Simulation summary

Formula & Symmetry & Case & Theory & Remark & Result \\
\hline
NbMoSe4 & Pmma & at 2 GPa & rVV10 & doubtful & density of states within about 0.4 eV of the Fermi energy 0.510 states/eV per atom \\
ordered FeTa$_2$S$_{2.5}$Se$_{2.5}$ & Cm & without spin polarization & PBE & - & density of states within about 0.4 eV of the Fermi energy 0.411 states/eV per atom \\
ThGa$_2$C & R$\bar{3}$m & - & r2SCAN & - & density of states within about 0.4 eV of the Fermi energy 0.379 states/eV per atom \\
Ti$_4$Ir$_7$Ge$_6$ & Im$\bar{3}$m & - & PW91 & - & density of states within about 0.4 eV of the Fermi energy 0.587 states/eV per atom \\
MoRu$_{11}$ & R32 & ε = +1% along [1$\bar{1}$00], all other strain components zero & PBE & - & density of states within about 0.4 eV of the Fermi energy 0.912 states/eV per atom; ΔE vs. the undeformed cell 2.273 meV per atom; uniaxial tensile stress (negative in compression) 5.216 GPa \\
W$_5$MoN$_6$ & P$\bar{6}$m2 & pressure: 5 GPa & LDA & - & density of states within about 0.4 eV of the Fermi energy 0.488 states/eV per atom \\
SnTe2 & Fd-3m & - & r2SCAN & - & density of states within about 0.4 eV of the Fermi energy 0.467 states/eV per atom \\
Sc12MnCoTe4 & P-62m & at 6 GPa & PBEsol & - & density of states within about 0.4 eV of the Fermi energy 0.973 states/eV per atom \\
Co$_3$Al & P$\bar{3}$m1 & - & PBE & - & density of states within about 0.4 eV of the Fermi energy 0.993 states/eV per atom; highest spin magnetic moment among all atomic sites 1.744 Bohr magnetons \\
ordered Hf$_{0.5}$Ti$_{0.5}$WO$_4$ & Pm & - & PBEsol & - & density of states within about 0.4 eV of the Fermi energy 0.376 states/eV per atom \\
Mg5In2 & C2/m & +1% biaxial strain in the (100) plane & PBE & - & density of states within about 0.4 eV of the Fermi energy 0.359 states/eV per atom \\
Ga$_3$Al$_3$N$_5$P & P3m1 & - & PBE & - & density of states within about 0.4 eV of the Fermi energy 0.055 states/eV per atom \\
chlorine (Cl) & - & atomically thin sheet & PBE+D3 & - & density of states within about 0.4 eV of the Fermi energy 0.470 states/eV per atom \\
Cd$_6$SnSe$_7$ & I4/mmm & same cell size and shape as Pb$_6$SnSe$_7$ & PBE & - & density of states within about 0.4 eV of the Fermi energy 0.165 states/eV per atom \\
Ti$_3$WCo$_8$ & R3m & - & revPBE & - & density of states within about 0.4 eV of the Fermi energy 1.460 states/eV per atom \\
MnFePtNi$_5$ & Imma & - & PBEsol & - & density of states within about 0.4 eV of the Fermi energy 0.842 states/eV per atom; spin polarization around the Fermi energy -19.25 %; highest spin magnetic moment among all atomic sites 3.292 Bohr magnetons; energy relative to the Amm2 ordering -0.825 meV per atom \\
TaCo$_3$ & R$\bar{3}$m & +2.4% isotropic strain within the (0001) plane & WC & - & density of states within about 0.4 eV of the Fermi energy 1.116 states/eV per atom \\
HfZrN2 & P-3m1 & - & PBEsol & - & density of states within about 0.4 eV of the Fermi energy 0.319 states/eV per atom \\
HfZrNb2O8 & Pm & +1.5% uniaxial strain along [001], other dimensions held & PBE & doubtful & density of states within about 0.4 eV of the Fermi energy 0.429 states/eV per atom \\
VMo$_4$Si$_{10}$ & I4/mmm & [001] axis strained uniaxially by +1.6% & PBEsol & - & density of states within about 0.4 eV of the Fermi energy 0.209 states/eV per atom; ΔE vs. the undeformed cell 4.520 meV per atom; uniaxial tensile stress (negative in compression) 6.918 GPa \\
AuAgGa4 & Pmn21 & +1.6% biaxial strain in the (010) plane & PW91 & - & density of states within about 0.4 eV of the Fermi energy 0.335 states/eV per atom \\
Mo3NbS4Se4 & P3m1 & - & LDA (VWN) & doubtful & density of states within about 0.4 eV of the Fermi energy 0.211 states/eV per atom \\
Ta$_3$Fe$_3$S$_8$ & R$\bar{3}$m & - & PBE & - & density of states within about 0.4 eV of the Fermi energy 0.809 states/eV per atom; spin polarization around the Fermi energy -45.45 %; highest spin magnetic moment among all atomic sites 2.549 Bohr magnetons \\
ZrNb$_3$Mo$_2$N$_6$ & P3m1 & +2.4% isotropic strain within the (0001) plane & r2SCAN & - & density of states within about 0.4 eV of the Fermi energy 0.411 states/eV per atom \\